tetragonal silver copper tantalum selenide (AgCu2TaSe4) (P-42m); r2SCAN + SOC; undoped conductivity over relaxation time (900 K): 0.00028 ×10¹⁸ per Ω m s
tetragonal terbium iridium silicide (TbIrSi3) (I4mm); hybrid DFT (HSE06); undoped conductivity over relaxation time (300 K): 410 ×10¹⁸ per Ω m s; undoped conductivity over relaxation time (600 K): 410 ×10¹⁸ per Ω m s; undoped conductivity over relaxation time (900 K): 410 ×10¹⁸ per Ω m s
monoclinic Bi4Se5S (C2/m); r2SCAN + SOC (remark: The undoped crystal's own electrons and holes change the coefficient by 10 μV/K or more up to 10²⁰ per cm³ at 300 K, up to 10²¹ at 600 K and up to 10²¹ at 900 K, and the second set's often at heavier doping and lower temperature too. Those values, of which some even have their sign reversed, hang on the overlap, and on giving electrons and holes the same relaxation time. r2SCAN can close a real gap. HSE06 gives these bands a gap of 0.07 eV); undoped conductivity over relaxation time (best conducting, 300 K): 7.6 ×10¹⁸ per Ω m s; undoped conductivity over relaxation time (best conducting, 600 K): 17 ×10¹⁸ per Ω m s; undoped conductivity over relaxation time (best conducting, 900 K): 27 ×10¹⁸ per Ω m s; undoped conductivity over relaxation time (second, 300 K): 4.0 ×10¹⁸ per Ω m s; undoped conductivity over relaxation time (second, 600 K): 11 ×10¹⁸ per Ω m s; undoped conductivity over relaxation time (second, 900 K): 20 ×10¹⁸ per Ω m s
tetragonal silver mercury aluminum sulfide (AgHg2AlS4) (I-42m); r2SCAN + SOC (remark: The undoped crystal's own electrons and holes change the coefficient by 10 μV/K or more up to 10¹⁹ per cm³ at 900 K, and the second set's often at heavier doping and lower temperature too. Those values, of which some even have their sign reversed, hang on the gap, and on giving electrons and holes the same relaxation time. r2SCAN usually makes a gap too narrow. HSE06 gives these bands a gap of 1.55 eV); undoped conductivity over relaxation time (600 K): 0.0031 ×10¹⁸ per Ω m s; undoped conductivity over relaxation time (900 K): 0.080 ×10¹⁸ per Ω m s